DFT results

Formula, Space group, Functional, Result
AuNa5Sb2, "R-3m, #166", r2SCAN+rVV10, mean Bader basin volume (Na) 11.1 Å³; mean Bader basin volume (Au) 44.7 Å³; mean Bader basin volume (Sb) 57.3 Å³
AuPdCaSr, "F-43m, #216", r2SCAN, mean Bader basin volume (Sr) 18.3 Å³; mean Bader basin volume (Ca) 14.5 Å³; mean Bader basin volume (Pd) 31.9 Å³; mean Bader basin volume (Au) 33.8 Å³
PdSrBa, "P3m1, #156", r2SCAN+rVV10, mean Bader basin volume (Ba) 42.0 Å³; mean Bader basin volume (Sr) 39.1 Å³; mean Bader basin volume (Pd) 44.8 Å³
TcAlGe, I4mm, r2SCAN, mean Bader basin volume (Tc) 20.5 Å³; mean Bader basin volume (Al) 5.9 Å³; mean Bader basin volume (Ge) 15.9 Å³
Al2Zn4Mg, "I4/mmm, #139", r2SCAN, mean Bader basin volume (Mg) 7.0 Å³; mean Bader basin volume (Zn) 19.8 Å³; mean Bader basin volume (Al) 12.9 Å³
SnIn2Lu, "P4/mmm, #123", r2SCAN, mean Bader basin volume (Lu) 16.9 Å³; mean Bader basin volume (In) 25.6 Å³; mean Bader basin volume (Sn) 29.0 Å³
PbLiCsS2, "C2/m, #12", r2SCAN+rVV10, mean Bader basin volume (Cs) 38.8 Å³; mean Bader basin volume (Li) 3.5 Å³; mean Bader basin volume (Pb) 32.6 Å³; mean Bader basin volume (S) 36.3 Å³
TiPd12In3, P4/mmm, r2SCAN, mean Bader basin volume (Ti) 9.6 Å³; mean Bader basin volume (Pd) 16.4 Å³; mean Bader basin volume (In) 14.6 Å³
Al7Ga2Y3, "Cmmm, #65", r2SCAN, mean Bader basin volume (Y) 16.7 Å³; mean Bader basin volume (Ga) 28.9 Å³; mean Bader basin volume (Al) 17.4 Å³
Ga2CuRh4Ni, "P4/mmm, #123", r2SCAN, mean Bader basin volume (Ni) 10.2 Å³; mean Bader basin volume (Rh) 15.6 Å³; mean Bader basin volume (Cu) 10.3 Å³; mean Bader basin volume (Ga) 10.7 Å³
SnLaF7, "P2_1/c, #14", r2SCAN, mean Bader basin volume (La) 17.8 Å³; mean Bader basin volume (Sn) 9.2 Å³; mean Bader basin volume (F) 16.1 Å³
Sn2IrNi, "Pmma, #51", r2SCAN, mean Bader basin volume (Ni) 14.7 Å³; mean Bader basin volume (Ir) 21.2 Å³; mean Bader basin volume (Sn) 18.9 Å³
PbZrO3, P21/c, r2SCAN, mean Bader basin volume (Pb) 22.4 Å³; mean Bader basin volume (Zr) 10.2 Å³; mean Bader basin volume (O) 14.2 Å³
BeNa2Br4, "Pnma, #62", r2SCAN+rVV10, mean Bader basin volume (Na) 9.6 Å³; mean Bader basin volume (Be) 2.1 Å³; mean Bader basin volume (Br) 41.5 Å³
V3Fe2ZnO11, "P-1, #2", r2SCAN+U, mean Bader basin volume (Zn) 8.9 Å³; mean Bader basin volume (Fe) 9.3 Å³; mean Bader basin volume (V) 7.2 Å³; mean Bader basin volume (O) 14.5 Å³
La2Pd3AuP4, P-4m2, r2SCAN, mean Bader basin volume (La) 20.7 Å³; mean Bader basin volume (Pd) 17.4 Å³; mean Bader basin volume (Au) 20.3 Å³; mean Bader basin volume (P) 17.7 Å³